Simulation summary

According to r2SCAN, Ta3CdN (Cmcm, No. 63) has an energy of formation of -0.41 eV per atom.

According to SCAN, Nb6GaSn (Pm-3, No. 200) has a density of states within about 0.2 eV of the Fermi level of 1.479 states/eV per atom.

At the HSE06 level, GeSiCSn (I212121, No. 24) shows a volume of 17.8 Å³ per atom.

According to PET-MAD-S 1.6 (machine-learned potential), PdInF6 (P2/c, No. 13) has a volume of 13.6 Å³ per atom.

At the MACE-MPA-0 (machine-learned potential) level, KAg3CdC6N6 (P312, No. 149) (+1.5% equibiaxial strain in (0001)) (remark: doubtful: it relaxed to a cell whose proportions differ from the given one's by over 8%) shows a volume of 22.0 Å³ per atom.

According to HISS, HfMnAu6 (C2/m, No. 12) (under uniaxial strain of +3.6% in the [010] direction, other dimensions fixed) has a density of states within about 0.2 eV of the Fermi level of 0.268 states/eV per atom, a spin polarisation near the Fermi level of 4.15 %, a largest spin moment on one atom of 4.707 μB, an energy relative to the unstrained cell of 11.64 meV/atom and a uniaxial stress, positive in tension of 5.664 GPa.

According to rigid-ion Morse (force field), ZnSnO3 (P4/mbm, No. 127) (remark: without LO-TO splitting) has a top optical phonon of 889 cm⁻¹.

According to HSE06+D3, rhombohedral S (R-3, No. 148) (-0.75% equibiaxial strain in (11-20)) has a calculated smallest direct gap of 3.480 eV and a median energy of the optical transitions of 8.574 eV.

At the PBEsol level, Na2ReF6 (P-3m1, No. 164) shows a lowest optical phonon at the zone centre (negative if imaginary) of -107.6 cm⁻¹.

At the r²SCAN+D3(BJ) level, C10Br22 (P-1) (-1.6% biaxial strain in the (100) plane) shows a volume of 24.6 Å³ per atom.

At the HLE17 level, Ta2NbGe2 (P4/mbm) shows a calculated band gap of 0.00 eV.

According to RS-DDH, orthorhombic SiS2 (Ibam) (-3% biaxial strain in the (010) plane) (remark: doubtful: the result may owe much to the strain of another method's geometry) has a median energy of the optical transitions of 9.610 eV.